First-principles data

| Compound | Symmetry | Functional | Electron band mass [m₀] |
|---|---|---|---|
| La2O2Te | P-3m1 | LDA | 0.68 |